DFT results

With r2SCAN+SOC, we obtain for a Mo atom occupying a Ti lattice site (MoTi) (site 3 of 3) in Ti5B6 (Cmmm) (substituted fraction x = 1/20) (remark: doubtful: the average over energy may be far from the value at the Fermi level itself, and can even change the other way) a DOS near EF (about ±0.4 eV) of 0.397 states/eV per atom.

With DFT (LDA), we obtain for Ca4La4Ag16Si15Ge (I4mm) a DOS near EF (about ±0.4 eV) of 0.267 states/eV per atom.

With r2SCAN+rVV10+SOC, we obtain for Ba2YS3 (C2/m) a DOS near EF (about ±0.4 eV) of 0.313 states/eV per atom.

With optB86b-vdW, we obtain for NbGe2 (P3212) a DOS near EF (about ±0.4 eV) of 0.356 states/eV per atom.

Calculations on a Cd atom occupying an Au lattice site (CdAu) in AuCu (Pmma) (substituted fraction x = 1/16) with r2SCAN+SOC yield a DOS near EF (about ±0.4 eV) of 0.284 states/eV per atom.

Calculations on the neutral Zr vacancy (VZr) in ZrTiN (C2/m) (36-atom supercell) with r2SCAN+SOC yield a DOS near EF (about ±0.4 eV) of 0.686 states/eV per atom.

Calculations on an In atom occupying a Pd lattice site (InPd) (13-fold site) in Zr3Pd2Zn (P4mm) (substituted fraction x = 1/8) with DFT (LDA) yield a DOS near EF (about ±0.4 eV) of 0.744 states/eV per atom.

With DFT-PBEsol, we obtain for a Pb atom occupying a Zr lattice site (PbZr) in Zr2Ti3CrN6 (P-1) (substituted fraction x = 1/4) a DOS near EF (about ±0.4 eV) of 0.394 states/eV per atom, a spin polarization around the Fermi energy of -5.55 %, a net spin magnetization integrated over the cell of 2.598 μB and a largest on-site spin moment of 1.596 μB.

Calculations on an Au atom occupying a Nb lattice site (AuNb) in A15 Nb3In (substituted fraction x = 1/24) with r2SCAN+rVV10 yield a DOS near EF (about ±0.4 eV) of 1.014 states/eV per atom.

With DFT-HSE06, we obtain for a neutral Pd-on-Hf antisite in HfPdNiAl (P63mc) (32-atom cell) a DOS near EF (about ±0.4 eV) of 0.435 states/eV per atom.

With DFT-HSE06, we obtain for the neutral Al vacancy (VAl) (site 2 of 3) in Y2NiAl8 (P4/mmm) (33-atom supercell) a DOS near EF (about ±0.4 eV) of 0.272 states/eV per atom.

With SOGGA, we obtain for an Ag atom occupying a Ru lattice site (AgRu) in BaLaRu2Ge2 (P4mm) (substituted fraction x = 1/8) a DOS near EF (about ±0.4 eV) of 0.702 states/eV per atom.

Calculations on W (Im-3m) with WC yield a DOS near EF (about ±0.4 eV) of 0.545 states/eV per atom.

Calculations on a neutral Pt antisite on the Se site (PtSe) in Ti3PtSe6 (R-3) (30-atom supercell) with DFT-r2SCAN (remark: doubtful: the average over energy may be far from the value at the Fermi level itself, and can even change the other way) yield a DOS near EF (about ±0.4 eV) of 0.497 states/eV per atom.

Calculations on a neutral Pd antisite on the Al site (PdAl) in Pt2Pd5Al (Pbam) (32-atom supercell) with DFT-HSE06 yield a DOS near EF (about ±0.4 eV) of 0.793 states/eV per atom.

Calculations on Cd substituting for Ga (site 2 of 3) in MnGa6 (Cmcm) (1 in 24) with DFT-PBEsol yield a DOS near EF (about ±0.4 eV) of 0.360 states/eV per atom.

Calculations on an Al atom occupying a Si lattice site (AlSi) (4-fold site) in La2Au4GaSi3 (C222) (substituted fraction x = 1/9) with OFR2 yield a DOS near EF (about ±0.4 eV) of 0.348 states/eV per atom.

With HSE12s, we obtain for a Hf atom occupying an Y lattice site (HfY) (14-fold site) in Y5Ir3 (P63/mcm) (substituted fraction x = 1/20) a DOS near EF (about ±0.4 eV) of 0.629 states/eV per atom.

With optPBE-vdW, we obtain for Co substituting for Pt in Pt4Cu3Al (C2/m) (1 in 16) a DOS near EF (about ±0.4 eV) of 0.508 states/eV per atom, a spin polarization around the Fermi energy of -19.61 %, a net spin magnetization integrated over the cell of 1.764 μB and a largest on-site spin moment of 1.572 μB.

Calculations on CsRbHg2 (P-1) with DFT-HSE06 yield a DOS near EF (about ±0.4 eV) of 0.563 states/eV per atom and an excess enthalpy over a mechanical mixture of P-1 CsHg and P-1 RbHg of 2.709 meV/atom.

With MS-PBEl, we obtain for a neutral Al vacancy in Ba2Au3Zn4Al (P-4m2) (40-atom cell) a DOS near EF (about ±0.4 eV) of 0.495 states/eV per atom.

With DFT-PBEsol, we obtain for a neutral In vacancy in a sheet of InSb2Te4 (28-atom cell) a DOS near EF (about ±0.4 eV) of 0.306 states/eV per atom.

Calculations on a Cd atom occupying a Mg lattice site (CdMg) in CaMgAg5 (I-4m2) (substituted fraction x = 1/4) with HSE12s yield a DOS near EF (about ±0.4 eV) of 0.303 states/eV per atom.

Calculations on Mg2MnPd3 (P-3m1) with DFT-r2SCAN (remark: not the ground state) yield a DOS near EF (about ±0.4 eV) of 0.400 states/eV per atom, a spin polarization around the Fermi energy of -16.89 % and a largest on-site spin moment of 4.139 μB.